DFT results

orthorhombic Zr5Tl in Cmmm, orthorhombic, +1.6% biaxial strain in the (010) plane / r2SCAN / near-Fermi-level density of states (DOS, window half-width ≈ 0.2 eV) 1.143 states/eV per atom / elastic strain energy 3.211 meV per atom / direction-averaged in-plane stress σ_ip (positive for tension) 1.244 GPa
tetragonal Ta5VAg2 in P-4m2, tetragonal / MACE-MPA-0 (machine-learned potential) / softest optical mode frequency at q = 0 (negative if unstable) 56.15 cm^-1
tetragonal TaFe6Ga in P4/mmm, tetragonal / WC (remark: doubtful: it includes the strain energy of another functional's geometry) / heat of formation -0.09 eV per atom
monoclinic ordered Ta0.5Nb1.5CoSi2 in C2, monoclinic / r2SCAN / near-Fermi-level density of states (DOS, window half-width ≈ 0.2 eV) 0.598 states/eV per atom / G_Hill 141.0 GPa / Young's modulus (Voigt–Reuss–Hill average) 350.3 GPa / Voigt-Reuss-Hill Poisson ratio ν_VRH 0.242 / aggregate compressional wave velocity V_P 7.111 km s⁻¹ / isotropic aggregate V_S 4.147 km s⁻¹
C8H32B6CrO2 in P21/c, at 6 GPa / r2SCAN (remark: not the ground state; doubtful: the run may have ended in a false, metastable or unconverged electronic or spin state) / effective mass of electrons 9.06 m0
tetragonal ordered Cd0.25Hg0.25Zn0.5S in I-42m, tetragonal, -1% uniaxial strain along [001] / Stillinger-Weber (force field) / elastic strain energy 0.479 meV per atom / uniaxial stress σ (positive in tension) -0.680 GPa
orthorhombic Mn4FePt3 in Pmmm, orthorhombic / PBEsol / volume per atom 13.6 Å³/atom
tetragonal LiGaSnSe4 in I-4, tetragonal / GW (G0W0@HSE06) / calculated energy gap 3.07 eV
tetragonal InSn3 in I-42d, tetragonal / r2SCAN / a 8.309 Å / lattice constant c 6.347 Å / density 7.139 g/cc / average nearest-neighbour interatomic distance 3.029 Å
trigonal SrLaZn2Si2 in P-3m1, trigonal / PBEsol / near-Fermi-level density of states (DOS, window half-width ≈ 0.2 eV) 0.428 states/eV per atom
trigonal Pb3S2Te in P-3m1, trigonal, P3m1 order with 17% unlike pairs / mBEEF (remark: doubtful: it includes the strain energy of another functional's geometry) / heat of formation -0.49 eV per atom
rhombohedral Pb3HgZn3S7 in R3m, rhombohedral / LDA / effective mass of electrons 0.76 m0
GaAl4PAs4 in Imm2 / GFN1-xTB (tight binding) / volume per atom 22.0 Å³/atom
rhombohedral Sr2PtLi in R3m, rhombohedral / optB86b-vdW (remark: doubtful: it includes the strain energy of another functional's geometry) / heat of formation -0.49 eV per atom
monoclinic PdAu2 in C2/m, monoclinic / TM / near-Fermi-level density of states (DOS, window half-width ≈ 0.2 eV) 0.361 states/eV per atom
tetragonal CSe2 in P42/mnm, tetragonal, at 1.5 GPa / PBEsol+D3(BJ)+SOC / calculated minimum vertical band gap 1.764 eV